Relaxed structures from a DFT study of an ordered monolayer of the phosphonic acid C6H7O3P (R-PO(OH)2 → RPO3H* + ½ H2, R = phenyl) on bare Cu(111)

They can include metastable forms, forms that only their symmetry keeps from distorting, and reference structures, such as a clean host or a free molecule. Many lattices were held, and may come from another functional. Learned potentials proposed many of the starting structures, and made any amorphous part.

A slab (12 C, 28 Cu, 12 H, 6 O and 2 P atoms), relaxed in rev-vdW-DF2 with the first 14 atoms held:
60
Lattice="-6.2938 6.5407 0 -3.7763 -2.1802 0 0 0 36" pbc="T T F"
Cu -3.776 -0.727 1
Cu -1.259 -0.727 1
Cu -5.035 1.453 1
Cu -2.518 1.453 1
Cu -8.811 3.634 1
Cu -6.294 3.634 1
Cu -3.776 3.634 1
Cu -2.518 -1.453 3.055
Cu -6.294 0.727 3.055
Cu -3.776 0.727 3.055
Cu -1.259 0.727 3.055
Cu -7.553 2.907 3.055
Cu -5.035 2.907 3.055
Cu -6.294 5.087 3.055
Cu -7.541 4.359 5.128
Cu -5.023 4.353 5.105
Cu -5.035 0.004 5.199
Cu -2.521 0 5.164
Cu -0.009 0.007 5.15
Cu -6.292 2.155 5.172
Cu -3.791 2.169 5.191
Cu -8.791 3.636 7.146
Cu -6.272 3.645 7.14
Cu -3.786 -0.755 7.242
Cu -2.551 1.448 7.224
Cu -3.767 3.649 7.238
Cu -7.531 5.782 7.206
Cu -5.059 1.443 7.348
O -4.935 4.125 8.907
O -7.544 5.597 9.255
O -3.762 -0.739 9.397
O -2.404 1.334 9.446
O -5.227 1.666 9.407
H -5.207 -0.501 9.538
H -7.24 4.261 9.836
P -2.434 -0.202 9.882
P -5.414 3.077 9.953
O -6.923 3.388 10.267
H -6.423 0.63 11.097
C -4.698 3.21 11.62
H -6.44 5.856 11.607
C -2.27 -0.271 11.662
C -3.347 2.989 11.911
H -4.345 0.171 12.017
C -1.02 -0.521 12.241
C -3.379 -0.033 12.481
H -6.634 3.593 12.487
C -5.574 3.461 12.688
C -2.902 3.014 13.228
H -5.628 0.666 13.441
C -7.186 5.998 13.629
C -3.243 -0.06 13.866
C -5.117 3.494 14.007
H -6.205 5.824 14.07
C -3.775 3.264 14.284
C -2.001 -0.319 14.443
H -4.106 0.118 14.509
H -5.831 3.665 14.817
H -3.406 3.277 15.313
H -1.896 -0.337 15.531

A slab (12 C, 28 Cu, 12 H, 6 O and 2 P atoms), relaxed in rev-vdW-DF2 with the first 14 atoms held:
60
Lattice="-6.2938 6.5407 0 -3.7763 -2.1802 0 0 0 36" pbc="T T F"
Cu -3.776 -0.727 1
Cu -1.259 -0.727 1
Cu -5.035 1.453 1
Cu -2.518 1.453 1
Cu -8.811 3.634 1
Cu -6.294 3.634 1
Cu -3.776 3.634 1
Cu -2.518 -1.453 3.055
Cu -6.294 0.727 3.055
Cu -3.776 0.727 3.055
Cu -1.259 0.727 3.055
Cu -7.553 2.907 3.055
Cu -5.035 2.907 3.055
Cu -6.294 5.087 3.055
Cu -3.771 -2.165 5.138
Cu -5.025 4.346 5.141
Cu -7.544 4.357 5.108
Cu -5.038 -0.019 5.208
Cu -2.537 0.011 5.171
Cu -6.288 2.175 5.159
Cu -3.763 2.174 5.179
Cu -7.541 5.813 7.139
Cu -5.035 1.439 7.214
Cu -3.78 3.631 7.221
Cu -8.801 3.65 7.15
Cu -6.294 3.673 7.192
Cu -3.76 -0.764 7.324
Cu -2.515 1.44 7.322
O -6.673 3.917 9.129
O -3.912 3.798 9.213
O -2.627 1.396 9.299
O -3.449 -1.013 9.357
H -4.561 2.601 9.754
O -5.302 1.902 9.949
P -6.722 2.595 9.892
H -0.527 0.191 9.978
P -2.69 0.108 10.107
O -1.243 -0.422 10.42
H -5.544 5.282 11.088
C -7.236 2.819 11.594
C -3.311 0.404 11.775
H -2.613 2.448 11.787
C -8.578 3.074 11.889
H -4.083 -1.578 12.094
C -3.036 1.637 12.381
H -5.267 2.482 12.409
C -3.816 -0.635 12.56
C -6.306 2.714 12.634
C -8.973 3.233 13.215
H -6.254 5.55 13.442
C -3.261 1.81 13.746
C -4.004 -0.468 13.932
C -6.706 2.902 13.956
H -3.046 2.774 14.203
C -8.042 3.168 14.25
H -4.398 -1.295 14.527
C -3.728 0.756 14.53
H -5.961 2.838 14.754
H -8.365 3.304 15.286
H -3.884 0.895 15.604
